DFT results

HfNb3O8 [Immm], at 12 GPa
functional: r²SCAN
lattice parameter along the a axis: 5.970 angstrom
unit-cell parameter b: 6.716 angstrom
c-axis lattice parameter: 6.863 angstrom
volumetric mass density: 7.063 g/cm^3
average nearest-neighbour interatomic distance: 1.987 angstrom
shortest Hf–neighbor distance in the first coordination shell: 2.059 angstrom

Si2CGe [P3m1]
functional: PBEsol
lattice parameter along the a axis: 3.440 angstrom
c-axis lattice parameter: 23.68 angstrom
volumetric mass density: 3.853 g/cm^3
average nearest-neighbour interatomic distance: 2.051 angstrom

In3GaSbAs3 [R3m], ε_biax = +0.5% in the (0001) plane
functional: PBE
lattice parameter along the a axis: 4.407 angstrom
c-axis lattice parameter: 42.76 angstrom
volumetric mass density: 5.270 g/cm^3
average nearest-neighbour interatomic distance: 2.637 angstrom
shortest As–neighbor distance in the first coordination shell: 2.493 angstrom
longest As–neighbour distance in the first coordination sphere: 2.693 angstrom

V3MoO6 [R3]
functional: r²SCAN
remark: doubtful
lattice parameter along the a axis: 4.974 angstrom
c-axis lattice parameter: 14.38 angstrom
volumetric mass density: 5.577 g/cm^3
average nearest-neighbour interatomic distance: 1.973 angstrom
shortest O–neighbor distance in the first coordination shell: 1.950 angstrom
longest O–neighbour distance in the first coordination sphere: 2.121 angstrom